First-principles data

According to harmonic transition-state theory on rev-vdW-DF2, the reaction Ir(Cp)* + O* → Ir* + cyclo[CH(O)CHCHCHCH]* on Ir(100) (remark: this method missed its lab check on barriers; the saddle is only one stage's, and another may be higher; DFT didn't follow the whole path; the saddle is mainly another motion than the bond's breaking) has a log10 of the forward rate constant in s⁻¹ at 200 °C, per site at unit coverages of -8.4, a log10 of the forward rate constant in s⁻¹ at 300 °C, per site at unit coverages of -5.0, a log10 of the forward rate constant in s⁻¹ at 400 °C, per site at unit coverages of -2.5 and a log10 of the site-normalized backward rate constant in s⁻¹ at unit coverages, 300 °C of 2.2.